NaLi3Be2Te3S [Cm]; GGA-PBEsol (remark: doubtful); electron effective mass 0.81 m₀
BeMg3O4 [P6_3mc]; mBEEF; electron effective mass 0.44 m₀
Rb2SeO2F4 [I4/mmm]; DFT-LDA; electron effective mass 0.92 m₀
Ge6S2SeTe3 [C2/m]; r²SCAN (remark: doubtful: the gap is so narrow that the bands may be inverted); electron effective mass 0.06 m₀
Rb4H2O2BrCl [Pm]; r²SCAN; electron effective mass 0.42 m₀
LaCaPTe [R3m]; GGA-PBEsol; electron effective mass 0.36 m₀
SnCs2F3Br [I4mm]; GAM; electron effective mass 0.50 m₀
PbSrF6 [P312]; r²SCAN; electron effective mass 1.04 m₀
Cs3PS3 [R3m]; GGA-PBEsol; electron effective mass 0.62 m₀
TiHg2Se2S2 [Fmm2]; r²SCAN; electron effective mass 0.41 m₀
Nb2ScLuO8 [Cm]; AM05; electron effective mass 1.06 m₀
AuCaBaP [F-43m]; GGA-PBEsol; electron effective mass 0.13 m₀